Crystal	Space group	Case	Functional	Remark	Result
La_Mo in free-standing monolayer 2H-MoS2	-	-	hybrid DFT (HSE06)	a lower bound, as the guest's own compounds aren't counted; not checked against measurements	formation energy when neutral (Mo-rich, with La from double-hcp La) 2.87 eV; formation energy when neutral (S-rich, with La from double-hcp La) -0.06 eV
clean (111) surface of copper	-	reaction HfCp(NMe2)3 → C11H22HfN3* + H* (by C-H scission; HfCp(NMe2)3 = (cyclopentadienyl)tris(dimethylamido)hafnium) at a full inhibitor layer of iodoethane (bound by EtI → C2H5* + I*; 2.7 per nm²), less one molecule per cell,, lateral cell area 1.48 nm², under 10 Pa of gas	transition-state theory on r2SCAN+rVV10	not checked against measurements; with estimated vibrations	Arrhenius activation energy at 250 °C, relative to the adsorbed state 0.59 eV; log10(ν / s⁻¹) of the reaction out of the adsorbed state at 250 °C 12.7; base-10 logarithm of the unimolecular rate constant from the adsorbed state in s⁻¹ at 250 °C 7.1; log10 of the probability of reaction per gas-surface collision at 250 °C -1.7
amorphous 3:1:2 indium-gallium-zinc oxide	-	Zn atom (bonded to 4 O; 3.66 Å from the defect) at an O vacancy (charge 0; the missing O was bonded to 3 In and 1 Zn; nearest metals Zn at 1.6 Å, In at 1.9 Å, In at 2.5 Å, In at 2.9 Å and In at 3.1 Å)	DFT (r2SCAN)	such values missed their lab check; a learned potential made the glass; it may ionize in a larger cell	⁶⁷Zn quadrupolar coupling constant C_Q 31.0 MHz; quadrupolar asymmetry parameter η_Q 0.77
(001)Si/SiO2 structure (model no. 3)	-	O atom (bonded to 1 H at 1.05 Å and 2 Si at 1.72 Å; bonded to the added H; 4.2 Å into the amorphous SiO2 from the interface) at interstitial H (charge +1; 4.8 Å into the amorphous SiO2 from the interface) in a stack	HSE06 ΔSCF	atoms' shifts narrowly missed their lab check; one small model of the interface	O 1s chemical shift from the average binding energy in the bulk-like region of the amorphous SiO2 in the absence of the defect 2.92 eV
substitutional Rh on the Pt site in freestanding 1T-PtS2 monolayer	-	-	r2SCAN+rVV10	not checked against measurements	formation energy when neutral (from fcc Rh and fcc Pt) 0.65 eV
clean (0001) surface of ruthenium	-	reaction Hf(NMe2)4 → Hf(NMe2)3* + NMe2* (Hf(NMe2)4 = tetrakis(dimethylamido)hafnium) at a full inhibitor layer of hexanethiol (bound by HexSH → C6H13S* + ½ H2; 5.7 per nm²), lateral cell area 1.57 nm², under 10 Pa of gas	transition-state theory on optB88-vdW//r2SCAN+rVV10	not checked against measurements; from a constrained structure, not a true saddle; the final products' energy is unknown; the inhibitors move aside, over an unknown barrier; with estimated vibrations	lg(r_net / s⁻¹) per site, competing pathways excluded, T = 150 °C -105.0; lg(r_net / s⁻¹) per site, competing pathways excluded, T = 250 °C -86.3; lg(r_net / s⁻¹) per site, competing pathways excluded, T = 350 °C -73.5
cubic diamond (C)	-	substitutional rhodium dopant (Rh_C)	DD-RSH-CAM	-	0–0 transition energy for hole capture starting from charge state 0 3.12 eV; Franck–Condon relaxation energy on hole trapping by the 0 charge state 0.33 eV; average phonon energy for hole capture in charge state 0 94 meV; lower limit of the Huang-Rhys parameter for hole capture at q = 0 3.6; crossing-point barrier for nonradiative multiphonon hole capture by the center in charge state 0 5.79 eV; emission peak energy for radiative hole capture in charge state 0 2.78 eV
gas-phase dissociative ionization e⁻ + Mo(EtCp)2H2 → Mo(EtCp)H2 + EtCp⁺ + 2 e⁻	-	-	ωB97M-V//ωB97X-D3(BJ)	not checked against measurements; a ground state's spin is unsure	0 K thermochemical limit for the reaction 12.83 eV
fcc Al(111)/Al(111) interface with 8 × 10¹⁴ O atoms/cm² between the two sides	-	lower layer first, close-packed directions parallel, aligned electrodes	DFT (PBEsol)	the same calculation in r2SCAN missed its lab check; an idealized interface	W_sep,min 1.06 J/m2
a-Si3N4 surface bearing 4.3 NH2 groups and 4.3 NH groups per nm²	-	reaction Mo(PhEt)2 → Mo(PhEt)* + PhEt (Mo(PhEt)2 = bis(ethylbenzene)molybdenum) at a full inhibitor layer of acetylacetone (enol) (bound by Hacac + NH2* → C5H7O2* + NH3; 3.4 per nm²), 1.16 nm² of surface per supercell	rev-vdW-DF2//r2SCAN+rVV10	not checked against measurements; from a constrained structure, not a true saddle; its edge-sharing tetrahedra may be unusually reactive; its electronic state is in doubt; one patch of a glass that a learned potential made; the slab has a lower form	TS energy relative to separated reactants 7.28 eV; activation barrier relative to the adsorbed state 8.03 eV; TS energy on the inhibited surface relative to that on the uninhibited surface, each at its best site 6.39 eV
[CeF5(H2O)2]⁻ in aqueous solution	-	pentagonal bipyramidal, S = 0	B3LYP-D4/C-PCM with no outer waters	-	shortest Ce–F bond length 2.151 Å; max. Ce-F bond distance 2.174 Å; Ce–O distance to the aqua ligand 2.613 Å
a Si dangling bond (backed by three Si) near the interface of Al2O3 on Si(001)	-	0.9 Å into the Si from interface 1, the upper (001) face of Si against Al2O3, total charge 0, reaction: Si• + HF → Si-F + H	LC-ωPBE	one path at one site in one model; the released atom ends up bonded, not free; more than one step, with one saddle converged; not checked against measurements	TS energy referenced to the separated reactants, neutral dangling bond and gas-phase HF 0.65 eV
CH2F⁺ formation from gas-phase CH2FI (e⁻ + CH2FI → CH2F⁺ + I + 2e⁻)	-	-	ωB97M-V//ωB97X-D3(BJ)	-	0 K thermochemical limit for the reaction 11.15 eV
Si	-	substitutional thallium dopant (Tl_Si), charge 0, spin 1/2, about C3v symmetry, nucleus: Si with 4 Si at 2.35 to 2.36 Å, 5.82 Å from the atom with the most spin, mean of 3 alike	DD-PBE0 on HSE06 geometries	probably depends on the cell's size	Voronoi spin population of the atom 0.011 electrons
aqueous reaction Zn(OH)(H2O)2-OZn(OH)(H2O)2 + HF (Zn-O scission, cluster model of In, Ga, Zn or Sn oxide, e.g. IGZO, ITO)	-	extra explicit waters: 3, etchant: 1 M, path: new group binds to the metal first	B3LYP-D4/C-PCM	this method missed its lab check; the metal has fewer neighbors than in many solids, so may react far more easily than its film; the metal may hold too few waters; ωB97M-V's barriers on metals are below measured ones; forms with a further bridge, which can be much lower, were left out	ΔG(lower → upper point) at T = 25 °C using the barrier-determining pair from ωB97M-V 46.8 kJ mol⁻¹
noncentrosymmetric orthorhombic Pca2₁ polymorph of HfO2	-	biaxial strain -1% in the (101) film plane, domain-wall-free polarization switching through the t-phase	r2SCAN+rVV10	this method missed its lab check; real films switch at far lower fields	intrinsic switching field from the maximum slope of the energy path, forward 18.7 MV/cm; E_c (intrinsic, max. path slope, backward) 19.0 MV/cm
rearranged OH-terminated amorphous InGaZnO4 with 1.7 OH/nm² replaced by Br	-	removal of one surface atom as ZnBr2(g), periodic surface cell, 1.16 nm² in area	HSE06//r2SCAN+rVV10	not checked against measurements; an upper bound; one patch of a glass that a learned potential made	E_rem, lowest value among the sites found, any ligands sourced from the surface 3.74 eV
NbC (niobium carbide)	Fm-3m	copper hopping between interstitial positions	DFT (r2SCAN)	-	Bader charge of Cu in the lowest-energy configuration 0.21 e; local magnetic moment on Cu in the most stable configuration 0.0 μB; relaxation volume in the lowest-energy state 15.4 Å³; minimum Cu-C distance in the ground state 1.97 Å; minimum Cu-Nb distance in the ground state 2.29 Å
N replacing one Se atom in isolated 1L puckered SnSe	-	-	r2SCAN+rVV10 + spin-orbit coupling	one charge is never the lowest in HSE06 (negative U); such values missed their lab check	(1+/0) level relative to the valence band maximum 0.09 eV; (1+/0) level's depth below the conduction band minimum 1.21 eV; vacuum-referenced (+1/0) charge transition level -4.55 eV; (0/1-) level relative to the valence band maximum 0.26 eV; (0/1-) level's depth below the conduction band minimum 1.05 eV; vacuum-referenced (0/-1) charge transition level -4.39 eV
O-site N dopant in amorphous InGaZnO (In/Ga/Zn = 1/1/2)	-	on the oxygen site formerly bound to zinc at 1.98 and 2.13 Å and to indium at 2.11 and 2.21 Å, Fermi energy at the conduction band edge, with respect to ½N2 and ½O2	HSE06 (relaxed in HSE06)	a learned potential made the glass; not checked against measurements, and a related check on crystals missed; one site in one model	ΔE_f (charge +1) 5.47 eV; ΔE_f (charge -1) 3.66 eV
a-SiO2 with a surface OH coverage of 4.1 per nm²	-	reaction [C2H3O2]* + RuCp2 → C5H5* + [C2H3O2]Ru(C5H5) (RuCp2 = bis(cyclopentadienyl)ruthenium) at a full inhibitor layer of acetic acid (bound by AcOH + OH* → C2H3O2* + H2O; 3.4 per nm²), less one molecule per cell,, lateral cell area 1.45 nm², under 10 Pa of gas	transition-state theory on HSE06-D3(BJ)//r2SCAN+rVV10	not checked against measurements; from a constrained structure, not a true saddle; one patch of a glass that a learned potential made; the slab has a lower form; with estimated vibrations	base-10 logarithm of the unimolecular rate constant from the adsorbed state in s⁻¹ at 250 °C -19.4
InP (indium phosphide)	F-43m	N_P at the (110) APB, after shear displacement parallel to the boundary plane, starting from the ideal structure, defect charge q = 0	HSE06 on r2SCAN geometries	not checked against measurements; the reference site may not be converged	ΔE_seg (site adjacent to the fault plane, nearest position, negative = segregation favored) 0.084 eV; segregation energy at the lowest-energy site near the fault (negative = bound) -0.180 eV
the gas-phase dissociative electron attachment e⁻ + MnI(CO)3 → Mn(CO)3 + I⁻	-	-	ωB97M-V//ωB97X-D3(BJ)	not checked against measurements; the double hybrid and the other functionals disagree; a ground state's spin is unsure	0 K thermochemical limit for the reaction -0.08 eV
bare Mo(110)	-	band of the antisymmetric N-H stretch of NH2 bonded to two Mo (one mode per cell) at the reacting site after the step NH3 → NH2* + H* (NH3 dissociates at a bond to H), 1.1 nm² cell	r2SCAN+rVV10	the product may have lower forms	average length of the stretching bonds 1.016 Å; Cartesian IFC between the bonded atoms in the bond direction 39.7 eV/Å²
an extra Ir atom in amorphous HfO2	-	charge +2, Fermi level at mid-gap, mean over cells' lowest sites	HSE06 on r2SCAN geometries	not checked against measurements; a learned potential made the glass; the glass settled further in some cells	solution energy relative to a free Ir atom -3.38 eV
Al-substituted SiGe (F-43m, 3.12% Al occupancy on the Si site, 7.3×10²⁰ cm⁻³)	-	atomically ordered alloy, neutral dopants on a regular lattice, r2SCAN cell of the dopant-free crystal, SOC off	TASK on r2SCAN geometries	not checked against measurements	depth of the Fermi level below the VBM (pristine host, same hole density, compensating jellium) 0.329 eV
freestanding (111)-oriented ZrO2 thin film 5 cation layers thick, cut from the ferroelectric orthorhombic Pca2_1 phase	-	polar c axis, coverage of 1 HCl per 46 Å² on each face	one-shot HSE06 on r2SCAN+rVV10 orbitals and geometries	this method missed its lab check; it may have no barrier to the lower form; sensitive to the arrangement of H; only metastable; the k-mesh can miss a band edge	bulk-referenced IP on the positive side of the polarization 7.18 eV; ionisation energy from the bulk band edge (polarisation's negative face) 9.69 eV
one P atom filling a single Si vacancy in the top atomic layer of the Si-terminated (10-12) facet of TaSi2	-	-	rev-vdW-DF2	this method missed its lab check on pure metals	E_form(P_Si) with respect to PH3(g) − 3/2 H2(g) and solid Si -1.10 eV; seg. energy (ref. like site at depth 4.2 Å, negative favors this site) -0.66 eV
Co(0001), with a full layer of H in fcc hollows	-	reaction BuSH → SH* + C4H9* (BuSH = butanethiol), 0.84 nm² cell	r2SCAN+rVV10	-	Bader net atomic charge of the reacting Co at the saddle point 0.48 e; Bader net atomic charge of the reacting C at the saddle point -0.11 e; Bader net atomic charge of the reacting S at the saddle point -0.19 e
clean (110) surface of RuAl	-	F atom (bonded to Al and 2 Ru of the surface) of reacted SF4 (split into FS (on Ru), F (on Al) and 2 × F (on Al and Ru)), adsorbed at a surface density of 1.00 × 10¹⁴ per cm²	r2SCAN ΔSCF on r2SCAN+rVV10 geometries	its lab check passed, but had no case like this; other products may be lower	Fermi-referenced F 1s XPS binding energy calibrated to a single measured peak 684.22 eV
the gas-phase ligand exchange Ni(CH2CHCH2)Cp + AlI3 → NiCpI + Al(CH2CHCH2)I2	-	-	PBE0-D3(BJ)//ωB97X-D3(BJ)	not checked against measurements; spin-contaminated	H(TS) − ΣH(isolated starting reactants) at 298 K for step 1 of 2 on the singlet path -35.4 kJ mol⁻¹
bare TiSi2(001) in the C54 phase	-	MoCl5 adsorbed on a full inhibitor layer of butylphosphonic acid (bound by BuPO3H2 → PC4H10O3* + H*; 3.8 per nm²), 1.57 nm² of surface per supercell	transition-state theory on r2SCAN+rVV10	not checked against measurements; each molecule is taken to wait as the bound ion; the adsorbed precursor is ionized, so this holds only at about one per cell; the slab has a lower form; with estimated vibrations	Arrhenius desorption activation energy of the intact molecule at 400 °C 2.00 eV; log10(ν_des / s⁻¹) for desorption of the intact molecule at 400 °C 16.8; lg(k_des/s⁻¹), molecular desorption, T = 250 °C -2.5; lg(k_des/s⁻¹), molecular desorption, T = 400 °C 1.8; lg(k_des/s⁻¹), molecular desorption, T = 550 °C 4.6